First-principles data

Task: estimate the TM result for La3InCu4O8 (space group R-3m) (remark: doubtful: it includes the strain energy of another functional's geometry).
Answer: energy of mixing from LaCuO2 and InCuO2 in the R-3m structure 48.13 meV/atom

Task: estimate the TM result for LaIn$_{3}$Cu$_{4}$O$_{8}$ (space group R-3m) (remark: doubtful: it includes the strain energy of another functional's geometry).
Answer: energy of mixing from LaCuO2 and InCuO2 in the R-3m structure 49.11 meV/atom

Q: What does PBEsol give for LaInCu$_{2}$O$_{4}$ (space group P2/m) (remark: doubtful: the cell and its end members may not have kept one structure)?
A: The energy of mixing from LaCuO2 and InCuO2 in the R-3m structure is 65.97 meV/atom.